First-principles data

Q: What does r²SCAN give for the (010) surface plane of HgCd2O3 (space group Imm2, orthorhombic) (slab thickness = 5.4 Å)?
A: The ionization energy is 5.59 eV.

Task: estimate the MGGAC result for a sheet of HfS2 (space group R-3m) (4 layers).
Answer: ionization energy 7.10 eV

Task: estimate the PBEsol result for the (010) surface plane of Zn2Hg3Se2Te3 (space group Cm, monoclinic) (slab thickness = 6.5 Å).
Answer: ionization energy 5.12 eV

Q: What does PBEsol give for the (001) surface of GeSi3 (space group Pmmn) (16.4 Å film, hydrogen-capped)?
A: The ionization energy is 4.71 eV.

Task: estimate the LDA result for the (111) surface plane of Cs2PoI6 (space group Fm-3m, cubic) (slab thickness = 20.3 Å).
Answer: ionization energy 6.08 eV

Q: What does r²SCAN give for the (100) surface plane of CdRb2FCl3 (space group Immm, orthorhombic) (slab thickness = 11.1 Å)?
A: The ionization energy is 6.27 eV.

Q: What does r²SCAN give for the (0001) surface plane of trimagnesium dibismuthide (space group R-3c, rhombohedral) (slab thickness = 8.6 Å)?
A: The ionization energy is 4.40 eV.

Task: estimate the PBEsol result for the (11-20) surface plane of Bi2SrLi4 (space group R-3m, rhombohedral) (slab thickness = 7.2 Å).
Answer: ionization energy 4.00 eV

Task: estimate the HSE06 result for the (010) surface of LaCrSe3 (space group Pnma) (3.9 Å film).
Answer: ionization energy 5.74 eV

Q: What does PBEsol+U give for the (11-20) surface plane of MnSrF6 (space group R-3m, rhombohedral) (slab thickness = 10.7 Å)?
A: The ionization energy is 8.86 eV.

Q: What does PBEsol give for a neutral Se vacancy (site 1 of 3) in a sheet of Pt3Hf2S7Se3 (30-atom host supercell) (remark: doubtful)?
A: The ionization energy is 5.32 eV.

Task: estimate the HSE06+D3 result for a 2D sheet of ZrS2I2 (space group P-1, triclinic) (thickness of 2 layers).
Answer: ionization energy 6.60 eV

Task: estimate the PBEsol result for the (010) surface of Mg2HgSe3 (space group Cc) (19.1 Å film).
Answer: ionization energy 6.03 eV

Q: What does HSE06 give for the (11-20) surface of RbPtO6I (space group P312) (10.4 Å film)?
A: The ionization energy is 7.04 eV.

Q: What does PBEsol give for the (010) surface plane of PdCs2S2 (space group Immm, orthorhombic) (slab thickness = 7.4 Å)?
A: The ionization energy is 3.47 eV.

Q: What does PBEsol give for S replacing Se (6-fold site) in a sheet of Bi2Se2Te (1 in every 14 substituted) (remark: doubtful)?
A: The ionization energy is 5.46 eV.

Q: What does r²SCAN give for the (001) surface plane of PbF3 (space group Fm-3m, cubic) (slab thickness = 13.5 Å)?
A: The ionization energy is 8.53 eV.

Q: What does r²SCAN give for the (100) surface plane of YBO2Se (space group Cmc21, orthorhombic) (slab thickness = 11.2 Å)?
A: The ionization energy is 5.33 eV.

Task: estimate the LDA result for the (100) surface plane of silver monochloride (space group P42/mnm, tetragonal) (slab thickness = 3.5 Å).
Answer: ionization energy 5.83 eV
In the lab, AgCl (Fm-3m) shows an ionisation energy of 7.55 eV (UPS).

Q: What does HSE06 give for the (110) surface plane of Ba4SbBr5 (space group C2/m, monoclinic) (slab thickness = 9.5 Å)?
A: The ionization energy is 4.26 eV.

Task: estimate the r²SCAN+D3(BJ)-ATM result for a sheet of ZrP2O6F2.
Answer: ionization energy 8.30 eV

Q: What does HSE06 give for the (010) surface plane of CdPb2SeTe2 (space group Imm2, orthorhombic) (slab thickness = 12.4 Å)?
A: The ionization energy is 4.62 eV.

Q: What does TASK give for the (001) surface plane of tolovkite (IrSbS) (space group P213, cubic) (slab thickness = 15.1 Å)?
A: The ionization energy is 4.94 eV.

Q: What does HSE06 give for the (10-10) surface plane of Zn6Se5Te (space group P31m, trigonal) (slab thickness = 18.1 Å)?
A: The ionization energy is 6.14 eV.

Task: estimate the r²SCAN+rVV10 result for a 2D sheet of SiSb2Te4 (space group R-3m, rhombohedral) (thickness of 2 layers).
Answer: ionization energy 4.54 eV

Task: estimate the r²SCAN+rVV10 result for the (10-10) surface of Ba2NiF6 (space group P-3m1) (9.9 Å film).
Answer: ionization energy 4.16 eV

Q: What does PBEsol+D3(BJ) give for the (0001) surface of La2O3 (space group R-3c) (7.7 Å film)?
A: The ionization energy is 3.23 eV.

Task: estimate the PBEsol+D3(BJ) result for the (100) surface of SrCl4 (space group P-1) (5.1 Å film).
Answer: ionization energy 7.53 eV

Task: estimate the TASK result for the (100) surface plane of AlGaP2 (space group C2/m, monoclinic) (slab thickness = 19.3 Å).
Answer: ionization energy 4.78 eV

Task: estimate the LDA result for the (100) surface plane of strontium dioxide (space group Cmcm, orthorhombic) (slab thickness = 10.3 Å).
Answer: ionization energy 3.91 eV

Task: estimate the PBEsol+D3(BJ) result for the (001) surface of beta-CsBiS2 (space group P21/c) (7.2 Å film).
Answer: ionization energy 4.18 eV

Task: estimate the PBEsol result for the (010) surface plane of Ga3InN3As (space group Cm, monoclinic) (slab thickness = 7.0 Å).
Answer: ionization energy 5.17 eV